{"compound": "Ru3MnSi2", "space_group": "P4/mmm, #123", "method": "r²SCAN", "volume [Å³/atom]": 12.7}
{"compound": "C13H8Cl2N6O2", "space_group": "P-1", "method": "r2SCAN+rVV10", "volume [Å³/atom]": 10.9}
{"compound": "RuCrAcO6", "space_group": "C2, #5", "method": "r2SCAN+U", "volume [Å³/atom]": 13.5}
{"compound": "Au4Sb2Te3", "space_group": "C2/m, #12", "method": "r2SCAN+rVV10", "volume [Å³/atom]": 24.1}
{"compound": "GaBa3Sb3", "space_group": "Cmce, #64", "method": "r2SCAN+rVV10", "volume [Å³/atom]": 38.3}
{"compound": "Y4La", "space_group": "R-3m, #166", "method": "r²SCAN", "volume [Å³/atom]": 34.3}
{"compound": "BeAgCl3", "space_group": "P2_1/c, #14", "method": "r2SCAN+rVV10", "volume [Å³/atom]": 22.2}
{"compound": "C12H8Br2GeN2", "space_group": "C2/c, #15", "method": "r2SCAN+rVV10", "volume [Å³/atom]": 11.7}